| Formula | Space group | Method | Result |
|---|---|---|---|
| Ag2Pd8Fe | C2/m, #12 | DFT (r2SCAN) | number of electrons in occupied 3d states per Fe atom 6.3; DOS-weighted average of E − EF over occupied Fe 3d states -4.14 eV; number of electrons in occupied 4d states per Pd atom 9.4; DOS-weighted average of E − EF over occupied Pd 4d states -2.50 eV; number of electrons in occupied 4d states per Ag atom 9.8; DOS-weighted average of E − EF over occupied Ag 4d states -4.33 eV |
| Co2Sm3Ge3 | Cmcm, #63 | DFT (r2SCAN) | number of electrons in occupied 5d states per Sm atom 2.2; DOS-weighted average of E − EF over occupied Sm 5d states -2.19 eV; number of electrons in occupied 3d states per Co atom 7.8; DOS-weighted average of E − EF over occupied Co 3d states -1.92 eV; number of electrons in occupied 4s states per Ge atom 1.4; DOS-weighted average of E − EF over occupied Ge 4s states -8.64 eV |
| TlPbO5As | C2/c, #15 | DFT (r2SCAN) | number of electrons in occupied 6s states per Tl atom 0.8; Tl 6s-band center vs. VBM (occupied states) -5.13 eV; number of electrons in occupied 6p states per Tl atom 0.7; Tl 6p-band center vs. VBM (occupied states) -3.49 eV; number of electrons in occupied 6s states per Pb atom 1.9; Pb 6s-band center vs. VBM (occupied states) -4.87 eV |
| La5Au2Zn | I4/mcm | DFT (r2SCAN) | number of electrons in occupied 3d states per Zn atom 9.9; DOS-weighted average of E − EF over occupied Zn 3d states -6.94 eV |